First-principles data

Task: estimate the r²SCAN result for Ti8FeAu3 in P4/mmm.
Answer: imaginary dielectric function ε<sub>2</sub> (interband only) at 0.5 eV 52, imaginary dielectric function ε<sub>2</sub> (interband only) at 0.75 eV 42, imaginary dielectric function ε<sub>2</sub> (interband only) at 1 eV 34, imaginary dielectric function ε<sub>2</sub> (interband only) at 1.25 eV 31, imaginary dielectric function ε<sub>2</sub> (interband only) at 1.5 eV 33 and imaginary dielectric function ε<sub>2</sub> (interband only) at 2 eV 31

Q: What does r²SCAN give for orthorhombic RhSc<sub>3</sub> in Immm?
A: The imaginary dielectric function ε<sub>2</sub> (interband only) at 0.5 eV is 43, the imaginary dielectric function ε<sub>2</sub> (interband only) at 0.75 eV is 34, the imaginary dielectric function ε<sub>2</sub> (interband only) at 1 eV is 25, the imaginary dielectric function ε<sub>2</sub> (interband only) at 1.25 eV is 23, the imaginary dielectric function ε<sub>2</sub> (interband only) at 1.5 eV is 19 and the imaginary dielectric function ε<sub>2</sub> (interband only) at 2 eV is 16.

Q: What does r²SCAN give for tetragonal BaIn<sub>6</sub>Sn<sub>2</sub> in P4/mmm?
A: The imaginary dielectric function ε<sub>2</sub> (interband only) at 0.5 eV is 113, the imaginary dielectric function ε<sub>2</sub> (interband only) at 0.75 eV is 90, the imaginary dielectric function ε<sub>2</sub> (interband only) at 1 eV is 81, the imaginary dielectric function ε<sub>2</sub> (interband only) at 1.25 eV is 53, the imaginary dielectric function ε<sub>2</sub> (interband only) at 1.5 eV is 40 and the imaginary dielectric function ε<sub>2</sub> (interband only) at 2 eV is 25.

Q: What does r²SCAN give for ScCo4Al in F-43m?
A: The imaginary dielectric function ε<sub>2</sub> (interband only) at 0.5 eV is 127, the imaginary dielectric function ε<sub>2</sub> (interband only) at 0.75 eV is 76, the imaginary dielectric function ε<sub>2</sub> (interband only) at 1 eV is 36, the imaginary dielectric function ε<sub>2</sub> (interband only) at 1.25 eV is 33, the imaginary dielectric function ε<sub>2</sub> (interband only) at 1.5 eV is 25 and the imaginary dielectric function ε<sub>2</sub> (interband only) at 2 eV is 22.

Task: estimate the r2SCAN+U result for quadruple perovskite Cu<sub>3</sub>Mn<sub>4</sub>O<sub>12</sub>Tm.
Answer: imaginary dielectric function ε<sub>2</sub> (interband only) at 3 eV 6.0 and imaginary dielectric function ε<sub>2</sub> (interband only) at 5 eV 6.3

Q: What does r²SCAN give for monoclinic Ge<sub>2</sub>MgRh<sub>2</sub> in P2<sub>1</sub>/m?
A: The imaginary dielectric function ε<sub>2</sub> (interband only) at 3 eV is 13 and the imaginary dielectric function ε<sub>2</sub> (interband only) at 5 eV is 9.7.

Q: What does r²SCAN give for AgGa4Al in C2/c?
A: The imaginary dielectric function ε<sub>2</sub> (interband only) at 0.5 eV is 224, the imaginary dielectric function ε<sub>2</sub> (interband only) at 0.75 eV is 115, the imaginary dielectric function ε<sub>2</sub> (interband only) at 1 eV is 69, the imaginary dielectric function ε<sub>2</sub> (interband only) at 1.25 eV is 52, the imaginary dielectric function ε<sub>2</sub> (interband only) at 1.5 eV is 41 and the imaginary dielectric function ε<sub>2</sub> (interband only) at 2 eV is 26.

Task: estimate the r²SCAN result for Hf2Ni2Cu2InAl in P-4m2.
Answer: imaginary dielectric function ε<sub>2</sub> (interband only) at 0.5 eV 14, imaginary dielectric function ε<sub>2</sub> (interband only) at 0.75 eV 34, imaginary dielectric function ε<sub>2</sub> (interband only) at 1 eV 41, imaginary dielectric function ε<sub>2</sub> (interband only) at 1.25 eV 31, imaginary dielectric function ε<sub>2</sub> (interband only) at 1.5 eV 24 and imaginary dielectric function ε<sub>2</sub> (interband only) at 2 eV 13

Task: estimate the r²SCAN result for tetragonal GaPt<sub>9</sub>Zr<sub>2</sub> in P4/mmm.
Answer: imaginary dielectric function ε<sub>2</sub> (interband only) at 0.5 eV 19, imaginary dielectric function ε<sub>2</sub> (interband only) at 0.75 eV 26, imaginary dielectric function ε<sub>2</sub> (interband only) at 1 eV 29, imaginary dielectric function ε<sub>2</sub> (interband only) at 1.25 eV 23, imaginary dielectric function ε<sub>2</sub> (interband only) at 1.5 eV 34 and imaginary dielectric function ε<sub>2</sub> (interband only) at 2 eV 35

Q: What does r²SCAN give for rhombohedral Ag<sub>15</sub>Ba<sub>2</sub>Pd<sub>2</sub> in R-3m?
A: The imaginary dielectric function ε<sub>2</sub> (interband only) at 3 eV is 5.6 and the imaginary dielectric function ε<sub>2</sub> (interband only) at 5 eV is 4.2.

Task: estimate the r2SCAN+rVV10 result for orthorhombic AuBa<sub>2</sub>S in Pmmn.
Answer: imaginary dielectric function ε<sub>2</sub> (interband only) at 3 eV 0.70 and imaginary dielectric function ε<sub>2</sub> (interband only) at 5 eV 4.7

Q: What does r²SCAN give for monoclinic GeIn<sub>3</sub>Pt<sub>2</sub>Sc<sub>2</sub> in Cm?
A: The imaginary dielectric function ε<sub>2</sub> (interband only) at 3 eV is 16 and the imaginary dielectric function ε<sub>2</sub> (interband only) at 5 eV is 9.1.

Task: estimate the r²SCAN result for Hf2Si in P63/mmc.
Answer: imaginary dielectric function ε<sub>2</sub> (interband only) at 3 eV 18 and imaginary dielectric function ε<sub>2</sub> (interband only) at 5 eV 9.4

Task: estimate the r²SCAN result for Hf6NbIr5 in Cmmm.
Answer: imaginary dielectric function ε<sub>2</sub> (interband only) at 3 eV 16 and imaginary dielectric function ε<sub>2</sub> (interband only) at 5 eV 14

Q: What does r²SCAN give for orthorhombic GaLa<sub>2</sub>Pd<sub>3</sub> in Fmmm?
A: The imaginary dielectric function ε<sub>2</sub> (interband only) at 0.5 eV is 73, the imaginary dielectric function ε<sub>2</sub> (interband only) at 0.75 eV is 54, the imaginary dielectric function ε<sub>2</sub> (interband only) at 1 eV is 35, the imaginary dielectric function ε<sub>2</sub> (interband only) at 1.25 eV is 21, the imaginary dielectric function ε<sub>2</sub> (interband only) at 1.5 eV is 17 and the imaginary dielectric function ε<sub>2</sub> (interband only) at 2 eV is 11.

Q: What does r²SCAN give for tetragonal Cu<sub>5</sub>Sc<sub>4</sub>Ti in P4/mmm?
A: The imaginary dielectric function ε<sub>2</sub> (interband only) at 0.5 eV is 102, the imaginary dielectric function ε<sub>2</sub> (interband only) at 0.75 eV is 35, the imaginary dielectric function ε<sub>2</sub> (interband only) at 1 eV is 15, the imaginary dielectric function ε<sub>2</sub> (interband only) at 1.25 eV is 9.0, the imaginary dielectric function ε<sub>2</sub> (interband only) at 1.5 eV is 8.0 and the imaginary dielectric function ε<sub>2</sub> (interband only) at 2 eV is 8.0.